DFT results

CdHgZn$_2$S$_4$ (cadmium mercury zinc sulfide) (space group Cm), +0.75% uniaxial strain along [010] by HSE06 hybrid DFT → calculated E$_g$^dir 2.047 eV
Mg3ZnO4 (space group Pmmm) by DD-r2SCANH → calculated E$_g$^dir 6.921 eV